Calculations on Ge2 N8 Si1 Sn3 (Pm, no. 6) (uniaxial strain ∥ [100]: -1.5%) with DFT (PBE) yield a strain-induced change in total energy of 1.296 meV per atom and a uniaxial normal stress (compression negative) of -1.816 GPa.

With DFT (PBE), we obtain for Ge1 Ni1 Ti1 (Pnma, no. 62) an average volume per atom of 14 Å3/atom.

Calculations on Hf1 O6 Sn2 Ti1 (Fm-3m, no. 225) with DFT (PBE) yield a calculated minimum vertical band gap of 1.815 eV.

Calculations on Cd3 Se1 Te2 (P-3m1, no. 164) with revTPSS yield an average volume per atom of 26 Å3/atom.